INT-2 in the H2O2-driven aqueous oxidation of the Cd-Te bond of Cd(OH)(H2O)2-TeH representing CdTe, 3 further explicit waters, etchant at 1 mol/L, multistep oxidation; at this point: with the bond whole and no new group other than water on the metal after the oxidant has split; ωB97M-V/SMD//B3LYP-D4; Wiberg bond order between the central Cd and the leaving Te: 0.42; intrinsic atomic orbital partial charge on the central cadmium atom: 1.42 e; intrinsic atomic orbital (IAO) charge of the departing tellurium: 0.62 e